Simulation summary

Within r2SCAN-D4//ωB97X-D3(BJ), gaseous AlH3(OMe2) (name: (dimethyl ether)trihydridoaluminium) (remark: not checked against measurements; the ion is at best metastable) is found to have a vertical detachment energy of the anion (weakly bound fragments) of 1.33 eV.